BiGd4SbO4 (P4/mmm), superlattice with a 1 + 1 repeat by MACE-MPA-0 (machine-learned potential) -> bulk modulus B0 73 GPa
In3AgAs2Se2 (P-4m2) by PET-OMAD-S (machine-learned potential) -> V/N 27.8 Å^3/atom
scheelite-type HfGeO4 by r2SCAN meta-GGA -> cell length a 4.847 Å, unit cell dimension c 10.48 Å, theoretical density 8.503 g/cm^3, average nearest-neighbor distance 1.833 Å, mean Hf–neighbor distance (8 nearest neighbors) 2.184 Å [observed: a = 4.85, c = 10.5 Å (scheelite)]
FeCl2, 2D sheet, parallel-stacked bilayer, Cl on top of Fe by r2SCAN+rVV10 -> magnetic moment 1.33 μB per atom